Simulation summary

We ran DFT-r2SCAN on Ni5Si (Cmmm) and found that its current spin polarization (I_maj − I_min)/(I_maj + I_min) is 45 %, its lowest intraband plasma frequency over all polarization directions is 4.39 eV, its free-carrier plasma frequency along the direction where it is highest is 5.09 eV, its resistivity–mean free path product is 9.2 10⁻¹⁶ Ω m², its ρλ figure of merit along the optimum axis is 7.7 10⁻¹⁶ Ω m² and its ρλ figure of merit along the least favorable axis is 11.8 10⁻¹⁶ Ω m².
When Co3AlSi5 (Imm2, no. 44) is calculated with DFT-r2SCAN, the current spin polarization (I_maj − I_min)/(I_maj + I_min) is 0.00 %, the lowest intraband plasma frequency over all polarization directions is 5.02 eV, the free-carrier plasma frequency along the direction where it is highest is 6.47 eV, the resistivity–mean free path product is 9.3 10⁻¹⁶ Ω m², the ρλ figure of merit along the optimum axis is 7.6 10⁻¹⁶ Ω m² and the ρλ figure of merit along the least favorable axis is 12.1 10⁻¹⁶ Ω m².